Computed values

CHCHCHCHC adsorbed on Ir(211) was studied in rev-vdW-DF2, where its shortest C-Ir distance (adsorbate C, surface Ir) equals 1.99 angstrom, its longest C–C bond in the adsorbed species equals 1.47 angstrom and its maximum C–H bond distance in the adsorbate equals 1.10 angstrom.
Hf0.5Zr0.5O2:(V,N) in the polar Pca2₁ phase, 12.5% cation-site V and 6.25% anion-site N (σ = 0, single SQS configuration, Hf14Zr14V4O60N4) was studied in r²SCAN (remark: not checked against measurements; the polar phase is strongly distorted), where its orientationally averaged ε_∞ equals 5.21.